First-principles data

Q: What does r2SCAN+rVV10 give for the band of the Hf-O stretch of O bonded to Hf and Si (mixed with the symmetric Si-Cl stretch of Cl bonded to Si; skeletal bend at Si bonded to three Cl and O; one mode per cell) at the reacting site after the step Hf-O-H* + SiCl4 → Hf-O-SiCl3* + HCl (earlier: HfCl4 binds at O-H and loses Cl as HCl, then H2O replaces the grafted group's Cl with OH, releasing HCl (three times)) on α-cristobalite SiO2(101) slab bearing 4.9 single silanols (≡Si-OH) per square nanometer of surface (1.6 nm² supercell) (remark: such values missed their lab check in r2SCAN+rVV10; the product may have lower forms)?
A: The harmonic normal-mode frequency is 573 cm⁻¹ and the harmonic frequency ω of the deuterated analog (D for H) is 579 cm⁻¹.